crystal  space group  method  result
Ba4Y2Cu6O13  Pmmm  DFT-r2SCAN  Ba-projected mean phonon frequency 104 1/cm; Y-projected mean phonon frequency 169 1/cm; Cu-projected mean phonon frequency 213 1/cm; O-projected mean phonon frequency 356 1/cm
As1 Ba2 Cu1 O1  No. 11  r²SCAN+rVV10  Ba-projected mean phonon frequency 91 1/cm; Cu-projected mean phonon frequency 140 1/cm; As-projected mean phonon frequency 138 1/cm; O-projected mean phonon frequency 264 1/cm
Ba1 Zn5  No. 63  DFT-r2SCAN  Ba-projected mean phonon frequency 83 1/cm; Zn-projected mean phonon frequency 130 1/cm
RbC3O3  C2/m  DFT-r2SCAN  Rb-projected mean phonon frequency 74 1/cm; C-projected mean phonon frequency 903 1/cm; O-projected mean phonon frequency 470 1/cm
Ac1 As1 O2 Ti1  No. 63  DFT-r2SCAN  centroid of the phonon DOS 245 1/cm; Θ_D from the first moment of the phonon DOS 470 K; max. phononic bandgap width 50 1/cm; phonon zero-point energy E_ZP 45.6 meV/atom; isochoric specific heat capacity (298 K) 0.284 J/(g K)
Hf1 Mn1 Se4  No. 10  r²SCAN+rVV10  Mn-projected mean phonon frequency 201 1/cm; Hf-projected mean phonon frequency 99 1/cm; Se-projected mean phonon frequency 147 1/cm
Cu2 Lu2 O5  No. 33  DFT-r2SCAN  Lu-projected mean phonon frequency 131 1/cm; Cu-projected mean phonon frequency 206 1/cm; O-projected mean phonon frequency 423 1/cm
Ba1 Ni1 Np1 O6  No. 5  r²SCAN+U  Ba-projected mean phonon frequency 91 1/cm; Ni-projected mean phonon frequency 265 1/cm; Np-projected mean phonon frequency 166 1/cm; O-projected mean phonon frequency 384 1/cm
Bi3 Ga5 O12  No. 230  DFT-r2SCAN  Bi-projected mean phonon frequency 94 1/cm; Ga-projected mean phonon frequency 238 1/cm; O-projected mean phonon frequency 418 1/cm
Bi3 Ni1  No. 62  r²SCAN+rVV10  Ni-projected mean phonon frequency 160 1/cm; Bi-projected mean phonon frequency 64 1/cm
Ca2 Fe2 O7  No. 74  r²SCAN+U  Ca-projected mean phonon frequency 203 1/cm; Fe-projected mean phonon frequency 300 1/cm; O-projected mean phonon frequency 396 1/cm
olivine LiMgAsO4  -  DFT-r2SCAN  Li-projected mean phonon frequency 315 1/cm; Mg-projected mean phonon frequency 313 1/cm; As-projected mean phonon frequency 334 1/cm; O-projected mean phonon frequency 472 1/cm
Ba2ZrMoO6  I4/mmm  r²SCAN+U  Ba-projected mean phonon frequency 102 1/cm; Zr-projected mean phonon frequency 234 1/cm; Mo-projected mean phonon frequency 249 1/cm; O-projected mean phonon frequency 377 1/cm
Sr2ZnWO6 (strontium zinc tungstate)  No. 14  DFT-r2SCAN  Sr-projected mean phonon frequency 128 1/cm; Zn-projected mean phonon frequency 175 1/cm; W-projected mean phonon frequency 195 1/cm; O-projected mean phonon frequency 412 1/cm
Cu2 Ge1 Hg1 Se3 Te1  No. 8  r²SCAN+rVV10  Cu-projected mean phonon frequency 122 1/cm; Hg-projected mean phonon frequency 59 1/cm; Ge-projected mean phonon frequency 185 1/cm; Te-projected mean phonon frequency 121 1/cm; Se-projected mean phonon frequency 153 1/cm
CuGeAsSe  R3m  DFT-r2SCAN  Cu-projected mean phonon frequency 137 1/cm; Ge-projected mean phonon frequency 179 1/cm; As-projected mean phonon frequency 171 1/cm; Se-projected mean phonon frequency 165 1/cm